Computed values

r2SCAN run on InGaZnO4 (space group P2/m), Li on Zn's site, Ga and Zn ordered in rows, charge -1 finished: Bader charge of In (one atom 3.5 Å from the defect's centre) = 1.93 e
r2SCAN run on Si (space group Fd-3m), decohesion at a (111) layer of indium atoms substituting for silicon, 1.95 In atoms/nm² (1 per 4 primitive surface cells), charge-neutral supercell, cleaved between atomic layers 2.36 Å apart, In on the relaxed cleavage surface finished: Bader charge of In = 0.48 e, shortest In-Si distance = 2.646 Å, height of In above the outermost host atom = 0.33 Å, magnetic moment of In = 0.00 μB
r2SCAN run on B4 ZnO, indium-vacancy pair (In(Zn)–V(O)), charge +1, atom: In with 3 O at 2.13 to 2.15 Å, part of the defect (remark: the vacancy's electrons may be shared out unevenly) finished: Bader charge of In (ground state) = 1.07 e
r2SCAN on r2SCAN+rVV10 geometries run on bare cubic TaN(100), distorted, In atom (in CH3In; bonded to C, and to Ta of the surface) of reacted InMe3 (split into CH3In (on Ta) and 2 × CH3 (on Ta)), coverage 0.65 per nm² (remark: the thin slab distorts; the surface is metastable, as it has a lower form; other products may be lower) finished: Bader charge of In (ground state) = 0.65 e, Bader charge of In (with the core hole, counting its charge) = 0.62 e, adsorbate's gain of Bader electrons with the core hole (which overstates the charge transfer) = 1.00
r2SCAN+rVV10 run on one In atom on free-standing monolayer 1T-ZrS2 with one S vacancy in the upper face, where it lands from below finished: Bader charge of In = 0.72 e, shortest In-S distance = 2.87 Å
r2SCAN on r2SCAN+rVV10 geometries run on bare InP(110), surface In atom (bonded to 3 P, and to O of the adsorbate; 2.3 Å below the adsorbate-free surface's top heavy atom; one of 2 alike) beside reacted O3 (split into 3 × O (on In and P)), coverage 0.68 per nm² (remark: other products may be lower) finished: Bader charge of In (ground state) = 1.08 e, Bader charge of In (with the core hole, counting its charge) = 1.26 e, range of the initial-state In 3d5/2 shifts over the like atoms (highest less lowest) = 0.23 eV
r2SCAN run on an extra In atom in amorphous SiO2 of low density, charge +2, mean over cells' lowest sites (remark: the glass is a bond-switching model) finished: Bader charge of In = 1.48 e, net spin moment = 1 μB
r2SCAN on r2SCAN+rVV10 geometries run on bare InAs(110), surface In atom (bonded to 3 As; 0.7 Å below the surface's top heavy atom; one of 6 alike) finished: Bader charge of In (ground state) = 0.72 e, Bader charge of In (with the core hole, counting its charge) = 0.77 e
r2SCAN run on WSi2 (space group I4/mmm), In migration by the vacancy mechanism, on Si's site, paired with a vacancy of Si finished: Bader charge of In (at the transition state) = 0.27 e, magnetic moment of In (at the transition state) = 0.0 μB, relaxation volume (at the transition state) = 8.8 Å³, shortest In-Si distance (at the transition state) = 2.63 Å, shortest In-W distance (at the transition state) = 2.68 Å
r2SCAN+rVV10 run on one In atom on free-standing single-layer h-BN with a one-ring hole of six atoms, mono-H-terminated at its 6 rim atoms, where the atom settles on the sheet finished: Bader charge of In = 0.23 e, Hirshfeld moment of In = 0.60 μB, net spin moment = 1 μB, shortest In-N distance = 2.78 Å, shortest In-B distance = 2.82 Å
r2SCAN run on β-Ga2O3 (space group C2/m), In on Ga's site next to a vacancy of O, charge 0, on the O site with 3 Ga at 1.84 to 1.94 Å and the Ga site with 4 O at 1.84 to 1.87 Å, atom: In with 3 O at 2.06 to 2.12 Å and 1 Ga at 2.56 Å, part of the defect finished: Bader charge of In (ground state) = 1.26 e
r2SCAN on r2SCAN+rVV10 geometries run on bare Ir(111), In atom (in Cl2In; bonded to 2 Cl, and to 3 Ir of the surface) of reacted InCl3 (split into Cl2In (on Ir) and Cl (on Ir)), coverage 0.98 per nm² (remark: other products may be lower) finished: Bader charge of In (ground state) = 1.16 e, Bader charge of In (with the core hole, counting its charge) = 1.26 e, adsorbate's gain of Bader electrons with the core hole (which overstates the charge transfer) = 0.90
r2SCAN+rVV10 run on single In atom on S-deficient freestanding monolayer 1T-PtS2, one S atom removed from the top surface, where the adatom comes to rest after approaching the upper face finished: Bader charge of In = 0.61 e, Hirshfeld moment of In = 0.02 μB, net spin moment = 1 μB, shortest In-Pt distance = 3.02 Å
r2SCAN+rVV10 run on one In atom on free-standing pristine hexagonal bilayer SiO2, where it lands finished: Bader charge of In = 0.09 e, Hirshfeld moment of In = 0.83 μB, net spin moment = 1 μB, shortest In-O distance = 3.17 Å, shortest In-Si distance = 3.76 Å
r2SCAN run on interstitial In in amorphous TiN, atom relaxed after insertion at the largest voids, unweighted mean over sites (remark: a learned potential made the glass) finished: Bader charge of In (at the easiest hop's saddle) = 0.04 e, Bader volume of In (at the easiest hop's saddle) = 21.6 Å³, magnetic moment of In (at the easiest hop's saddle) = 0.0 μB, distance from In to its nearest atom (at the easiest hop's saddle) = 2.28 Å
r2SCAN run on bixbyite In2O3 (space group Ia-3), silicon-vacancy pair (Si(In)–V(In)), charge -2, on the In site with 6 O at 2.18 Å and the In site with 6 O at 2.13 to 2.23 Å, atom: In with 6 O at 2.07 to 2.41 Å, 3.3 Å from the defect finished: Bader charge of In (ground state) = 1.94 e, change in the Bader charge of In (from the perfect crystal) = 0.01 e
r2SCAN run on W (space group Im-3m), In_W at the unstable stacking fault along the 1/2[11-1] slip path on (112) finished: Bader charge of In (on the site nearest the fault plane) = 0.01 e, distance from In to its nearest atom (on the site nearest the fault plane) = 2.75 Å, Bader charge of In (far from the fault) = 0.09 e, distance from In to its nearest atom (far from the fault) = 2.809 Å, relaxation volume (far from the fault) = 3.4 Å³
r2SCAN run on interstitial In in amorphous SiBCN containing 8% H, charge state q = +1, arithmetic mean over cells (remark: the glass is a bond-switching model) finished: Bader charge of In (at the transition state of migration) = 0.79 e, net spin moment (at the transition state of migration) = 0 μB, distance from In to its nearest atom (at the transition state of migration) = 2.42 Å, strain energy of the glass (at the transition state of migration) = 0.43 eV
r2SCAN run on Pt (space group Fm-3m), In replacing Pt at the coherent twin interface with (111) twin plane finished: Bader charge of In (on the site nearest the fault plane) = 1.16 e, distance from In to its nearest atom (on the site nearest the fault plane) = 2.801 Å, Bader charge of In (far from the fault) = 1.17 e, distance from In to its nearest atom (far from the fault) = 2.795 Å, relaxation volume (far from the fault) = 3.4 Å³
r2SCAN on r2SCAN+rVV10 geometries run on amorphous Al2O3 with 7.2 F atoms/nm², In atom (in C2H6In; bonded to 2 C, and to 2 F of the surface) of reacted InMe3 (split into C2H6In (on F) and CH3 (on Al)), coverage = 0.90/nm2 (remark: one small patch, and a learned potential made the glass; the surface is metastable, as it has a lower form; other products may be lower) finished: Bader charge of In (ground state) = 1.42 e, Bader charge of In (with the core hole, counting its charge) = 1.84 e, adsorbate's gain of Bader electrons with the core hole (which overstates the charge transfer) = 0.12
r2SCAN on r2SCAN+rVV10 geometries run on gaseous indium tribromide (InBr3), In atom (bonded to 3 Br), single molecule in vacuum finished: Bader charge of In (ground state) = 1.38 e, Bader charge of In (with the core hole, counting its charge) = 1.66 e
r2SCAN run on an extra In atom in amorphous Al3O3N, charge +1, mean over cells' lowest sites (remark: a learned potential made the glass) finished: Bader charge of In = 0.74 e, net spin moment = 0 μB
r2SCAN on r2SCAN+rVV10 geometries run on bare Ru(0001) slab, In atom (in ClIn; bonded to Cl, and to 3 Ru of the surface) of reacted InCl3 (split into ClIn (on Ru) and 2 × Cl (on Ru)), coverage = 0.99/nm2 (remark: other products may be lower) finished: Bader charge of In (ground state) = 0.79 e, Bader charge of In (with the core hole, counting its charge) = 0.77 e, adsorbate's gain of Bader electrons with the core hole (which overstates the charge transfer) = 1.00
r2SCAN+rVV10 run on In/GaS monolayer with one upper-face S monovacancy (one In atom, no substrate), where the adatom comes to rest after approaching the upper face finished: Bader charge of In = 0.46 e, Hirshfeld moment of In = 0.17 μB, net spin moment = 1 μB, shortest In-Ga distance = 3.02 Å